Formula; Method; Remark; Segregation energy referenced to the identical defect in bulk NiSi (negative values favor segregation) [eV]
interstitial B diffusion along the (011) twin boundary in MnP-type NiSi; RPBE; not checked against measurements; -0.46